First-principles data

With r2SCAN meta-GGA, we obtain for fcc Rh Σ7 (321)[$\bar{1}$11] symmetrical tilt boundary containing W (replacing Rh at the most compressed boundary site, coverage of one solute atom per 0.81 nm²) (remark: this method missed its lab check) an impurity segregation energy with respect to the substitutional position in bulk Rh (negative = attractive) of -0.01 eV.